First-principles data

WC gives Hf2C [P-3m1] a D(E) averaged from about 0.2 eV below to about 0.2 eV above E_F of 0.680 states/eV per atom and a mean Fermi velocity ⟨v_F⟩ of 3.305 10⁵ m/s. LDA predicts that La2AlO2 [I4/mmm] has a V/N of 21.6 Å³ per atom. OFR2 predicts that KReBr6 [R-3] (-3% biaxial strain in the (0001) plane) has a net magnetization of 0.25 μ_B/atom. vdW-DF predicts that HfGeSi2O8 [P3] (+0.8% isotropic strain within the (0001) plane) has a calculated E_g (direct) of 4.710 eV.